Compound; Symmetry; Case; Method; Remark; γ_surf [J/m^2]
Bi12RhTa2ReO28; P1, no. 1; (101) facet; r²SCAN; -; 0.51
ZrBeSi; P63/mmc, no. 194; (11-24) facet; r²SCAN; -; 2.18
AcPt2As2; Pnma, no. 62; (100) facet; r²SCAN; -; 1.02
Mo2ReAl; Fm-3m, no. 225; (211) facet; r²SCAN; -; 2.57
Cd5ZnO6; C2/m, no. 12; (131) facet; r²SCAN; -; 0.73
Ba16Pt8O23Se; Amm2, no. 38; (011) facet; r²SCAN; may be polar; 0.73
B24SbAs23; P31m, no. 157; (11-21) facet; r²SCAN+rVV10; may be polar; 1.95
CuBe2P2N5; C2221, no. 20; (061) facet; r²SCAN; may be polar; 1.83
MgZn2TeSe2; Cmc21, no. 36; (110) facet; r²SCAN+rVV10; -; 0.47
Sr3YbO4; Pm-3m, no. 221; (210) facet; r²SCAN; perhaps lowered by a distortion; 0.91
TlBi2; P6/mmm, no. 191; (10-11) facet; r²SCAN+rVV10; -; 0.44
HfTi2Mo3C6; P6322; (11-22) surface; r²SCAN; -; 2.71
Y3Ni2RhSb3; P3m1, no. 156; (01-12) facet, without spin polarization; r²SCAN; -; 1.20
BaCa3Te2Se2; P4/nmm, no. 129; (112) facet; r²SCAN+rVV10; -; 0.52
(C16H17ONTe)(C16H17O2N); P1, no. 1; (010) facet; r²SCAN+D4; -; 0.08
CaHf4O9; I-4, no. 82; (120) facet; r²SCAN; -; 1.40
Nd2Sc13Hf15N30; C2/m; (001) surface; r²SCAN; -; 2.51
Tl2CuTaTe4; C2/c, no. 15; (100) facet; r²SCAN+rVV10; -; 0.19
RaNbO3; Pm-3m, no. 221; (310) facet; r²SCAN+rVV10; -; 1.58
Sc2InN; P63/mmc, no. 194; (10-11) facet; PBEsol; -; 1.42
NiCuGe2; Pmma, no. 51; (110) facet, without spin polarization; r²SCAN; -; 1.08
ThB2C2; P4/mbm; (112) surface; r²SCAN; -; 1.78
La2Pd6Si; R-3m, no. 166; (10-14) facet; r²SCAN; -; 1.32
Ti10Ge3Si3; P-62m, no. 189; (0001) facet; r²SCAN; -; 1.98